{"compound": "amorphous multicomponent oxide with In, Ga and Zn cations in a mole ratio of 1:2:1", "system": "O atom (bonded to 1 In and 2 Ga; 2.73 Å from the defect) at an O vacancy holding one H (charge -1; as H on metal; the missing O was bonded to 1 In, 2 Ga and 1 Zn; nearest metals Zn at 1.8 Å, In at 2.2 Å, Ga at 2.4 Å, Ga at 3.1 Å and Zn at 3.4 Å)", "method": "r2SCAN meta-GGA", "remark": "such values missed their lab check; a learned potential made the glass; it may ionize in a larger cell; metals trap two of the electrons, and in HSE06 such forms are almost never as stable as charge +1", "C_Q (e²qQ/h) of ¹⁷O [MHz]": 5.38, "EFG tensor asymmetry": 0.29}
{"compound": "gas-phase dissociative ionization e⁻ + GaCpCl2 → GaCpCl + Cl⁺ + 2 e⁻", "method": "r²SCAN-D4//ωB97X-D3(BJ)", "remark": "not checked against measurements", "thermodynamic energy threshold E_thr at 0 K [eV]": 17.16}
{"compound": "(2×1)-reconstructed Si(100) surface with each dimer atom capped by a single H", "system": "gain peak (mostly the bend of CH bonded to two C and Hf; the lower in wavenumber of 2 such) in the infrared difference spectrum (after less before, reacting groups only, field normal to the surface, 20 cm-1 line width) of the step Si-H* + HfCp(NMe2)3 → Si-Hf(C5H5)(NMe2)2* + HNMe2, in-plane cell area of 1.2 nm²", "method": "r²SCAN+rVV10", "remark": "the product may have lower forms", "harmonic vibrational frequency [cm-1]": 1030}
{"compound": "amorphous multicomponent oxide with In, Ga and Zn cations in a mole ratio of 2:1:3", "system": "H atom (of a hydroxyl; nearest O at 1.012 and 1.53 Å; its O has Zn at 1.98 Å (which has 4 O), In at 2.17 Å (4 O), In at 2.21 Å (6 O)) at interstitial H (charge -1; as a hydroxyl; nearest metals Zn at 2.4 Å, Ga at 2.5 Å, In at 2.7 Å, In at 2.7 Å and In at 2.7 Å)", "method": "HSE06 on r²SCAN geometries", "remark": "such values missed their lab check, which had only other elements; a learned potential made the glass; metals trap two of the electrons, and in HSE06 such forms are almost never as stable as charge +1; includes a lasting rearrangement of the glass", "²H quadrupole coupling C_Q (eQV_zz/h) [MHz]": 0.162, "EFG tensor asymmetry": 0.04}
{"compound": "InAl7N8", "space_group": "Cm", "system": "substitutional chromium impurity at the aluminum site, ordered compound, not a random alloy, Wyckoff site 4b, 4 × N at d_avg = 1.89 Å", "method": "HSE06 hybrid DFT", "remark": "this method missed its lab check on levels", "ZPL (e⁻ capture at q = +1) [eV]": 2.29, "reorganization energy for electron capture by the q = +1 defect [eV]": 0.87, "average vibrational quantum for electron capture by a centre of charge +1 [meV]": 91, "lower bound to the Huang-Rhys S factor for electron capture at a centre in charge state +1": 9.6, "classical nonradiative multiphonon (NMP) barrier for electron capture in charge state +1 [eV]": 0.58, "vertical emission energy for radiative electron capture by the +1 state [eV]": 1.42}
{"compound": "freestanding Hf0.5Zr0.5O2 membrane with (001) faces and 6 cation layers, derived from the monoclinic P21/c polymorph", "system": "cations ordered in alternating Hf and Zr planes, 1 HCl per surface, in-plane cell area 27 Å²", "method": "LDA on r²SCAN+rVV10 geometries", "remark": "not checked against measurements", "γ_surf (mean of both faces, relative to the crystal and free HCl at 0 K) [J/m2]": 0.49, "E_form from bulk monoclinic P21/c and free molecular HCl at 0 K [meV per cation]": 135.6, "energy of the parent bulk crystal relative to the bulk monoclinic (P21/c) phase [meV per cation]": 0.3, "ΔE_ads per HCl vs. the bare slab (exothermic if negative) [eV]": -2.353}
{"compound": "Pd2Si", "space_group": "P-62m", "system": "free-standing 0.47 nm diameter [2-1-10] nanowire, 8 atoms per repeat, as Pd5Si3, 300 K, current along the wire", "method": "PBEsol + non-self-consistent spin-orbit coupling on rescaled r²SCAN geometries", "remark": "not checked against measurements; partly reconstructed from the ideal cut; functionals differ widely on its moments", "ballistic Landauer conductance at μ − EF = -0.2 eV [G₀]": 1.19, "ballistic Landauer conductance at μ − EF = -0.1 eV [G₀]": 1.54, "ballistic Landauer conductance at μ − EF = +0.1 eV [G₀]": 1.47, "ballistic Landauer conductance at μ − EF = +0.2 eV [G₀]": 1.03}
{"compound": "gaseous GaF3(OMe2)⁻", "system": "doublet, in loosely held pieces, anion of: (dimethyl ether)trifluorogallium", "method": "ωB97X-D3(BJ)", "Hirshfeld charge on Ga [e]": 0.26, "Hirshfeld charge on each F atom [e]": -0.39, "Hirshfeld spin on Ga": 0.79, "per-atom F Hirshfeld spin population": 0.07}
{"compound": "beta-Ga2O3", "system": "substitutional fluorine impurity at the oxygen site paired with a substitutional nitrogen impurity at the oxygen site, most stable geometry for each charge state", "method": "r2SCAN meta-GGA", "remark": "the pair may not be bound; not checked against measurements", "lowest principal value of the defect elastic dipole, q = +2, Fermi energy at the valence-band maximum (expansion positive) [eV]": -4.4, "middle eigenvalue of the elastic dipole tensor, charge state +2, EF at the valence band maximum (positive for lattice expansion) [eV]": 8.5, "largest elastic dipole eigenvalue at charge +2, Fermi energy at the valence-band maximum (positive if the lattice expands) [eV]": 10.2}
{"compound": "pair of neutral Sr and Pd atoms in vacuum", "system": "lowest-energy state found, classical scattering from the repulsive branch, Sr incident on Pd at rest, as a function of laboratory energy", "method": "scalar-relativistic r²SCAN", "remark": "not checked against measurements", "nuclear stopping cross-section Sn(E) at E = 182 eV [eV Å²]": 417, "nuclear stopping cross-section Sn(E) at E = 547 eV [eV Å²]": 821, "nuclear stopping cross-section Sn(E) at E = 1823 eV [eV Å²]": 1580, "nuclear stopping cross-section Sn(E) at E = 5470 eV [eV Å²]": 2470}
{"compound": "an isolated pair of neutral He and Sn atoms", "system": "lowest electronic state found, relative to the separate atoms", "method": "scalar-relativistic ωB97M-V", "remark": "not checked against measurements", "V(r = 1.4 Å) [eV]": 4.234, "V(r = 1.5 Å) [eV]": 2.853, "V(r = 1.6 Å) [eV]": 1.940, "V(r = 1.8 Å) [eV]": 0.912, "V(r = 2 Å) [eV]": 0.426, "V(r = 2.2 Å) [eV]": 0.189}
{"compound": "elementary step NCCN* + * → CCN* + N* on Rh(111)", "method": "rev-vdW-DF2", "remark": "not checked against measurements", "ΔE of reaction with adsorbates at infinite separation [eV]": -1.03}
{"compound": "[NbOCl(OH)4]²⁻ dianion in the aqueous phase", "system": "singlet state, distorted octahedral geometry", "method": "B3LYP-D4/C-PCM with no outer waters", "O–H bond length of the H with the most positive partial charge [angstrom]": 0.970, "zero-point energy [kJ mol⁻¹]": 141.7, "CN(Nb)": 6}
{"compound": "pseudomorphic Al0.25Ga0.75N on GaN(0001)", "system": "Ga atom (bonded to 4 N at 1.89 to 2.34 Å and 1 H at 1.94 Å; bonded to the added H; 3.4 Å into the Al0.25Ga0.75N from the interface at the Ga face (0001) of GaN) at interstitial H (charge +1; 5.4 Å into the Al0.25Ga0.75N from the interface at the Ga face (0001) of GaN) in a stack", "method": "r²SCAN ΔSCF on HSE06 geometries", "remark": "atoms' shifts narrowly missed their lab check; one small model of the interface; the alloy is an ordered stand-in", "Ga 2p CLS vs. the same atom with the defect absent [eV]": 1.08}
{"compound": "TiSi(210) surface reaction SiH2Cl2* → SiHCl2* + H* (Si-terminated slab, cell edges b < c < a)", "method": "optB88-vdW//rev-vdW-DF2", "remark": "the same calculation in rev-vdW-DF2 missed its lab check; it probably has a faster way to split", "forward activation barrier from the adsorbed reactant [eV]": 0.02, "ETS relative to the gas-phase reactant [eV]": -1.43}
{"compound": "adsorbed B atom on the Al(111) surface", "system": "B areal density 2.0 nm⁻², minimum-energy site", "method": "r²SCAN+rVV10 on rescaled rev-vdW-DF2 geometries", "remark": "the same calculation in rev-vdW-DF2 missed its lab check on pure metals; a whole plane shifted sideways, so it may depend on the slab's size", "E_ads(B) vs. BH3(g) − 3/2 H2(g) (exothermic if < 0) [eV]": 0.63}